Sn5Pb3Se8 (space group Cm) by r2SCAN-L (remark: doubtful: it includes the strain energy of another functional's geometry) -> SnSe–PbSe mixing energy (Pnma endmembers as reference) 8.590 meV atom⁻¹
Pb1 Se2 Sn1 (space group Pmc2$_1$, No. 26) by PET-OMat-S (machine-learned potential) (remark: doubtful: it includes the strain energy of another functional's geometry) -> SnSe–PbSe mixing energy (Pnma endmembers as reference) 22.57 meV atom⁻¹